Calculations on GePbCSn [Cc] (at 5 GPa) with DFT (r2SCAN) yield a V/N of 22 Å^3/atom.

With SevenNet-0 (machine-learned potential), we obtain for tetragonal AuRhIn₂ [P4/mmm] a V/N of 19 Å^3/atom.